monoclinic K<sub>2</sub>CdU<sub>2</sub>Se<sub>6</sub> (C2/m, No. 12); r2SCAN+rVV10; site moments (U): 2.03 μB